Calculated properties

| compound | symmetry | case | theory | remark | highest-frequency Γ mode without LO–TO splitting [1/cm] |
|---|---|---|---|---|---|
| TiTaAl$_{4}$ | Amm2 | - | PET-MAD-S 1.6 (machine-learned potential) | without LO-TO splitting | 364 |
| cubic SrHfO3 | Pm-3m | - | PBE | without LO-TO splitting | 567 |
| Pd$_{2}$Ni$_{2}$GeSi$_{3}$ | Pm | - | SevenNet-l3i5 (machine-learned potential) | without LO-TO splitting | 366 |
| La$_{2}$Si$_{2}$O$_{7}$ | Fd$\bar{3}$m | -2.4% uniaxial strain along [001], other dimensions held | PBE | without LO-TO splitting | 661 |